compound  symmetry  case  theory  result
tetragonal Fe₂NiPb  #123  -  r²SCAN  density 10.82 g/cm³; mean distance to the nearest neighbour 2.646 Å; lattice constant a 3.742 Å; lattice constant c 4.140 Å; mean distance from the Pb site to its 12 nearest neighbours 2.742 Å
trigonal ordered Hf₀.₂Ti₀.₈Se₂  #164  -  r²SCAN+D3(BJ)  density 5.717 g/cm³; mean distance to the nearest neighbour 2.572 Å; lattice constant a 3.585 Å; lattice constant c 30.27 Å; mean distance from the Se site to its 3 nearest neighbours 2.572 Å
trigonal Ba₂CN₂H₂  #164  -  HSE06  density 3.666 g/cm³; mean distance to the nearest neighbour 2.048 Å; lattice constant a 4.382 Å; lattice constant c 8.625 Å; mean distance from the Ba site to its 7 nearest neighbours 2.756 Å
monoclinic Nb₂MoSiGe₅  #5  -  r²SCAN  density 8.002 g/cm³; mean distance to the nearest neighbour 2.614 Å; lattice constant a 4.881 Å; lattice constant b 8.536 Å; lattice constant c 6.704 Å; β of the conventional cell 90.09 °
HfZrVS6  Cm  spins alternating (110) planes  rVV10  density 4.438 g/cm³; mean distance to the nearest neighbour 2.471 Å
Ca8Co  Fm-3m  -  r²SCAN  density 1.823 g/cm³; mean distance to the nearest neighbour 2.979 Å; lattice constant a 11.14 Å; mean distance from the Co site to its 6 nearest neighbours 2.705 Å
tetragonal La₂RhIn₄Si₂  #139  -  r²SCAN  density 6.904 g/cm³; mean distance to the nearest neighbour 2.875 Å; lattice constant a 4.498 Å; lattice constant c 21.31 Å; mean distance from the Si site to its 9 nearest neighbours 3.125 Å
Ga5As2Sb3  R-3m  -  r²SCAN  density 6.595 g/cm³; mean distance to the nearest neighbour 2.732 Å; lattice constant a 3.884 Å; lattice constant c 49.94 Å; mean distance from the Ga site to its 6 nearest neighbours 2.797 Å